DFT results

DFT (r2SCAN) run on hexagonal V4NiAuC2 (P-6m2) finished: theoretical band gap with spin-orbit coupling = 0.00 eV